formula  space group  case  functional  remark  electron effective mass [m₀]
Pb8Se3Te5  P2/m  -  LAK  -  0.18
monoclinic Bi2Sb4S4Te5  No. 8  2D sheet, 1 layer  PBEsol+D3  -  0.13
monoclinic RhMnCl6  No. 5  -  r2SCAN+rVV10  doubtful: the gap is so narrow that the bands may be inverted  2.33
orthorhombic sodium copper trifluoride  No. 62  -  r2SCAN  -  2.86
cubic AlCoTaLi  No. 216  -  HSE06  -  0.66
tetragonal Ga2SiSe  No. 122  -  optPBE-vdW  -  0.07
orthorhombic GaAlSrS4  No. 23  -  MS1  doubtful  0.58
monoclinic Ti4N4SO  No. 8  -  r2SCAN+D3(BJ)  -  1.02